DFT results

Calculations on the gas-phase formation of Pt(SiH3)Cl(CO)2 and HCl from PtCl2(CO)2 and SiH4 by silylation with PW6B95-D3(BJ)//ωB97X-D3(BJ) (remark: not checked against measurements) yield a transition-state enthalpy at 298 K (relative to the separated reactants, singlet path, step 1 of 2) of 108.0 kJ/mol.
With PBE0-D3(BJ)//ωB97X-D3(BJ), we obtain for the gas-phase formation of Nb(CH3O)4Cl and SiH2ClOCH3 from Nb(CH3O)5 and SiH2Cl2 via ligand exchange (remark: not checked against measurements; a lower saddle may exist) a transition-state enthalpy at 298 K (relative to the separated reactants, singlet path, step 1 of 2) of -15.1 kJ/mol.
Calculations on the gas-phase ligand exchange Pt(acac)2 + SiH2Cl2 → Pt(acac)Cl + SiH2ClOC(CH3)(CHC(CH3)(O)) (acac: acetylacetonate) with PBE0-D3(BJ)//ωB97X-D3(BJ) (remark: not checked against measurements) yield a transition-state enthalpy at 298 K (relative to the separated reactants, singlet path, step 1 of 2) of 110.8 kJ/mol.
Calculations on the gas-phase oxidative-addition pathway from IrCl3 + H2 to IrH2Cl3 with CCSD(T)//ωB97X-D3(BJ) (remark: the same calculation in ωB97M-V missed its lab check on activation energies; a lower saddle may exist; strong spin-orbit coupling is left out; its basis overbinds saddles with such heavy atoms, so the barrier is probably too low) yield a transition-state enthalpy at 298 K (relative to the separated reactants, triplet path, step 2 of 2) of -14.5 kJ/mol.
With r2SCAN-D4//ωB97X-D3(BJ), we obtain for the gas-phase ligand exchange Ir(acac)(CO)2 + Al(CH3)2Cl → IrCl(CO)2 + Al(acac)(CH3)2 (acac: acetylacetonate) (remark: not checked against measurements) a transition-state enthalpy at 298 K (relative to the separated reactants, singlet path, step 2 of 2) of -77.4 kJ/mol.
Calculations on the gas-phase ligand exchange Ru(C2H5)Cp(CO)2 + Al(CH3)3 → Ru(CH3)Cp(CO)2 + Al(C2H5)(CH3)2 with ωB97M-V//ωB97X-D3(BJ) (remark: not checked against measurements; a lower saddle may exist) yield a transition-state enthalpy at 298 K (relative to the separated reactants, singlet path, step 2 of 2) of 131.4 kJ/mol.
With PW6B95-D3(BJ)//ωB97X-D3(BJ), we obtain for the homogeneous gas-phase protolytic reaction between PtCl2(CO)2 and CH3OH producing Pt(CH3O)Cl(CO)2 and HCl (remark: the same calculation in ωB97M-V missed its lab check on activation energies; one step's saddle wasn't found in DFT) a transition-state enthalpy at 298 K (relative to the separated reactants, singlet path, step 1 of 2) of 96.3 kJ/mol.
With r2SCAN-D4//ωB97X-D3(BJ), we obtain for the gas-phase ligand exchange SiCl4 + AlH3 → SiHCl3 + AlH2Cl (remark: not checked against measurements) a transition-state enthalpy at 298 K (relative to the separated reactants, singlet path, step 1 of 2) of -1.8 kJ/mol.
With PW6B95-D3(BJ)//ωB97X-D3(BJ) (ωB97X-V for some structures), we obtain for the gas-phase formation of WClF5 and Al(CH3)2F from WF6 and Al(CH3)2Cl via ligand exchange (remark: not checked against measurements) a transition-state enthalpy at 298 K (relative to the separated reactants, singlet path, step 2 of 2) of 20.0 kJ/mol.
With PW6B95-D3(BJ)//ωB97X-D3(BJ), we obtain for the gas-phase ligand exchange Ni(CH2CHCH2)Cp + Al(CH3)3 → Ni(CH2CHCH2)(CH3) + Al(CH3)2Cp (remark: not checked against measurements) a transition-state enthalpy at 298 K (relative to the separated reactants, singlet path, step 1 of 2) of 32.4 kJ/mol.
Calculations on the gas-phase formation of Ti(C2H5)I3 and Al(C2H5)2I from TiI4 and Al(C2H5)3 via ligand exchange with r2SCAN-D4//ωB97X-D3(BJ) (remark: not checked against measurements) yield a transition-state enthalpy at 298 K (relative to the separated reactants, singlet path, step 1 of 2) of -8.7 kJ/mol.
Calculations on the gas-phase oxidative-addition pathway from RhCl(CO) + SiH2Cl2 to Rh(SiH2Cl)Cl2(CO) with ωB97M-V//ωB97X-D3(BJ) (remark: this method missed its lab check on activation energies; a lower saddle may exist) yield a transition-state enthalpy at 298 K (relative to the separated reactants, singlet path, step 2 of 2) of -54.0 kJ/mol.